Simulation summary

At the HSE level, Fe substituting for Al in AlBN2 [P3m1] (under -1.6% of biaxial strain in the (0001) plane, 1 in 9) (remark: doubtful) shows a computed widest gap in the density of states around E_F of 3.110 eV. According to PBE0@PBE, WMoSe₂Te₂ [P3m1] has a computed widest gap in the density of states around E_F of 1.788 eV and a computed highest occupied to lowest unoccupied eigenvalue gap of 1.788 eV. At the GGA-PBEsol level, a neutral Ti vacancy in BaTiO₃ [Amm2] (30-atom cell) shows a net spin magnetic moment per cell of 3.996 Bohr magnetons and a maximum local spin moment of 0.372 Bohr magnetons. According to r²SCAN, a neutral Al vacancy (next to 6 Al and 4 Ir) in MoRu₂Ir₂Al₄ [P3m1] (36-atom cell) has a displacement d_max of the most displaced host atom of 2.079 Å. According to GGA-PBE, a neutral S antisite on the Ga site in a sheet of GaS (36-atom cell) has a z_max − z_min of the atomic positions of 5.310 Å, a mean outward relaxation of the nearest neighbours around the defect of 0.157 Å and a displacement d_max of the most displaced host atom of 0.609 Å. At the MACE-MPA-0 (machine-learned potential) level, a neutral Ba vacancy (14-fold site) in Ba₅Al₅Pb [P6̄m2] (33-atom cell, from the pure elements) shows a formation enthalpy of 1.5 eV. According to GGA-PBEsol, P substituting for Ge in Ge [P-3m1] (1 in 36) has an a-axis lattice constant of 4.019 Å, a lattice parameter c of 6.567 Å, an average distance from the dopant site to its 4 nearest neighbors of 2.417 Å and a ΔV/V (per-atom volumes) of -0.475 %. According to GGA-PBE, the (11-20) surface of Ga3As2Sb [P3m1] (8.4 Å film) has an ionisation energy of 4.8 eV. According to LDA, ordered In₀.₅Al₀.₅Sb [Pmn2₁] has a highest Γ-point phonon frequency of the simulation cell of 311.3 cm-1. According to GGA-PBE, a (001) slab of gamma-SnF₂ [P4₁2₁2] (10.2 Å film) has an EA of 2.3 eV. At the GGA-PBEsol level, a neutral Ge vacancy (site 5 of 11) in PbGe₁₁ [P3m1] (48-atom cell, Ge-rich) shows a formation enthalpy of 2.1 eV. According to PBE+D3, a neutral Mg vacancy (site 1 of 2) in Mg2SnGeO6 [R3] (40-atom cell) has a computed widest gap in the density of states around E_F of 2.700 eV and a computed highest occupied to lowest unoccupied eigenvalue gap of 0.030 eV. According to SCAN, a neutral Se vacancy in SrSe₂ [I4/mcm] (24-atom cell, Se-rich) (remark: doubtful: it includes the strain energy of another functional's geometry) has a formation enthalpy of 1.0 eV. At the GGA-PBEsol level, the (001) surface of PtPd2 [I4/mmm] (5.9 Å film) shows a workfunction of 5.2 eV. At the GGA-PBEsol level, a slab cut parallel to the (100) plane of ordered PtGe₀.₅Si₀.₅ (about 7 Å thick ({110} on the underlying tetragonal axes), with Sn for the outermost Ge) shows a workfunction of 4.4 eV. At the Stillinger-Weber (force field) level, ordered ZnS₀.₅Te₀.₅ [P3m1] shows a volume per atom of 24 Å^3/atom. At the LDA level, a (001) slab of rutile IrO₂ (4.7 Å film) shows an electronic density of states near the Fermi level (within about 0.2 eV) of 1.012 states/eV per atom. According to GGA-PBEsol, the (110) surface of half-Heusler YAuSn [F-43m] (9.4 Å film) has a workfunction of 3.9 eV. According to r²SCAN+D3(BJ), InGaSe2 [P3m1] has an a-axis lattice constant of 3.882 Å and a lattice parameter c of 24.76 Å. At the revPBE level, Pt₃NiSi₄ [Pmc2₁] shows an electronic density of states near the Fermi level (within about 0.4 eV) of 0.278 states/eV per atom. At the PBE+D3(BJ) level, a sheet of InGaS2 [R3m] (1 layer) shows a computed lowest direct band-gap energy E_dir of 2.122 eV. At the r²SCAN level, a 2D form of BiSbTe₃ [R3m] (1 layer) (remark: doubtful: it includes the strain energy of another functional's geometry) shows a formation energy per atom of -0.2 eV per atom. According to LAK, Sn substituting for Sb (site 2 of 4) in Ga3Al3As2Sb4 [P1] (1 in 8) has a computed widest gap in the density of states around E_F of 0.532 eV and a computed highest occupied to lowest unoccupied eigenvalue gap of 0.000 eV. According to GGA-PBE, Pb₄SnSe₅ [I4/mmm] has an elastic modulus C44 of 17.29 GPa, a Voigt-Reuss-Hill Poisson ratio ν_VRH of 0.256, a longitudinal wave velocity of the polycrystalline aggregate of 3.348 km s⁻¹, a polycrystalline transverse sound velocity of 1.917 km s⁻¹ and an elastic Debye temperature θ_D of 205.0 K.